Simulation summary

formula  space group  system  method  remark  mean electron effective mass [m_e]  experimental value
zinc-blende aluminum arsenide  -  (001) biaxial strain, ε = +1%  PBEsol  doubtful: the result may have an error that comes from the set-up or the analysis  0.33  unstrained AlAs (F-43m): electron mass = 0.35 m_e (density-of-states, approximate)
Y3GaO6  R3  -  PBEsol  -  0.44  -
Na2TiMoO6  R3  +3% biaxial strain in the (0001) plane, other dimensions held  PBEsol  doubtful  1.51  -
orthorhombic In2Sc2YN5  Imm2  -  r2SCAN+D3(BJ)+SOC  -  0.33  -
rhombohedral GaBi2ScO6  R-3  (0001) biaxial strain, ε = -3%  r²SCAN  -  0.43  -
orthorhombic SnTiSi2O8  Immm  -  PBEsol  doubtful  1.92  -
tetragonal LiKTe  P4/nmm  (001) biaxial strain, ε = -1.5%  WC  -  0.24  -
orthorhombic ordered W0.5Mo0.5O3  Cmm2  -  vdW-DF-cx  doubtful  0.41  -
hexagonal ordered In0.5Ga0.5Se  P-6m2  (0001) biaxial strain, ε = -1.6%  GLLB-SC  -  0.14  -
tetragonal ordered Mg0.25Cd0.25Zn0.5O  P-42m  -  PBE  -  0.17  -
orthorhombic Ga3PAs2  Imm2  -  r²SCAN  -  0.06  -
tetragonal ordered Hf2TiSi0.5Ge0.5O8  P-4m2  -  r²SCAN  -  1.76  -
orthorhombic TiSO5  Pnma  (001) biaxial strain, ε = -1.6%  r²SCAN  doubtful  1.11  -
orthorhombic Sn3ZnO4  Pmm2  -  PBEsol  -  0.48  -
tetragonal Ti2ZrBa3O9  P4mm  under 20 GPa pressure  PBEsol  -  0.58  -
trigonal ordered Cd0.5Mg0.5S0.5Se0.5  P3m1  +1.5% uniaxial deformation along [1-100]  LDA  -  0.15  -
Li2S3  Cmc21  -  PBE  -  0.61  -
ZnSnO2  P4mm  -  LDA  doubtful  0.33  -
cubic NaKO  F-43m  -  PW91  -  0.36  -
rock-salt lead selenide  -  (001) biaxial strain, ε = +0.8%  PW91  -  0.13  unstrained PbSe (Fm-3m): electron mass = 0.3 m_e (average weighted mass)
Sb6SSe4Te4  -  free-standing 2D crystal  PBEsol  -  0.11  -
monoclinic Zr3Ge3N8  C2  (100) biaxial strain, ε = +0.5%  PBEsol  -  0.60  -
orthorhombic VScPb2O6  Amm2  using the Pb2ScNbO6 cell parameters  LDA+U  doubtful  1.49  -
hexagonal tin dioxide  P6222  under 4 GPa pressure  MS2  -  0.38  SnO2 (P42/mnm) at ambient pressure: electron mass = 0.3 m_e (density-of-states)